Zr3N2 (space group R-3c)
functional: r2SCAN meta-GGA
remark: metallic, and in good metals electrons carry most of the heat
Wiedemann–Franz electronic thermal conductivity at 300 K: 17 W/m-K
B/G: 1.69
longitudinal sound velocity: 7.30 km s⁻¹
transverse sound velocity: 4.19 km s⁻¹
Debye velocity: 4.66 km s⁻¹
Debye temp.: 569 K
κL,min: 1.5 W/m-K